* AgNbO3 (space group P4/mbm), -2% biaxial strain in the (001) plane: PBEsol energy relative to the unstrained cell 11.59 meV/atom, mean in-plane stress, positive in tension -7.598 GPa
* CoPtPdMn (space group Pmmm), -1.6% uniaxial strain along [010]: MACE-MPA-0 (machine-learned potential) energy relative to the unstrained cell 1.687 meV/atom, uniaxial stress, positive in tension -2.340 GPa
* Mo3WS8 (space group #44), (010) plane strained biaxially by -2%: optB88-vdW energy relative to the unstrained cell 13.05 meV/atom, mean in-plane stress, positive in tension -5.845 GPa
* SnSi2Ge3 (space group #156), under uniaxial strain of +1.6% in the [1-100] direction: GFN1-xTB (tight binding) energy relative to the unstrained cell 1.652 meV/atom, uniaxial stress, positive in tension 1.321 GPa